Formula	Functional	E_form [eV per atom]	measured
NiAs-type BiNi	PET-OMat-S (machine-learned potential)	-0.01	formation enthalpy = -7.7 kJ/mol (hexagonal, 298 K)